DFT results

Hf2 S3 in C2/m was studied in HSE03, where its computed band gap equals 0.00 eV.
An antimony-on-copper substitution (Sb(Cu)) in T′-lanthanum cuprate (substituted fraction x = 1/5) was studied in r2SCAN (remark: doubtful: the average over energy may be far from the value at the Fermi level itself, and can even change the other way), where its density of states within about 0.4 eV of the Fermi level equals 0.103 states/eV per atom.
A (010) slab of Ba1 Br2 Hg1 O2 Pb1 in Cm (6.2 Å slab) was studied in HISS+SOC, where its electron affinity equals 2.42 eV.
Within TM, Sb substituting for Si (site 3 of 9) in SnSi3 in P3m1 (1 in 27) (remark: doubtful: it includes the strain energy of another functional's geometry) is found to have a substitution energy of 0.63 eV.